DFT results

Crystal & Case & Functional & Remark & Theoretical band gap (counting any defect levels) [eV] \\
\hline
zinc blende Ga0.75Sc0.25N with Al on 25% of the cation sites & stress-free, one quasi-random Ga24Sc12Al12N48 cell & HSE06 on r2SCAN+rVV10 geometries & this method missed its lab check & 4.01 \\
P42/nmc tetragonal ZrO$_{2}$, Er on 6.25% of cation sites, compensating O vacancies on 1.56% of O sites & coherent with the (111) plane of the polar phase at 0% biaxial strain, in its own most stable orientation, one SQS supercell (Zr$_{30}$Er$_{2}$O$_{63}$) & HSE06 on r2SCAN+rVV10 geometries & not checked against measurements; 4f levels left out & 5.65 \\
orthorhombic antipolar Hf$_{0.5}$Zr$_{0.5}$O$_{2}$ (space group No. 61, Pbca) containing calcium on 3.12% of its cation sites and charge-balancing oxygen vacancies on 1.56% of its O sites & coherent with the (111) plane of the polar phase at +2% biaxial strain, in its own most stable orientation, one SQS supercell (Zr$_{16}$Hf$_{15}$CaO$_{63}$) & DFT (r2SCAN) & not checked against measurements & 4.31 \\
monoclinic (P21/c) ZrO$_{2}$ with Gd on 3.12% and Ga on 3.12% of cation sites and compensating vacancies on 1.56% of O sites & 0 GPa, Zr$_{30}$GdGaO$_{63}$ quasirandom supercell, single configuration & hybrid DFT (HSE06) & not checked against measurements; 4f levels left out & 5.32 \\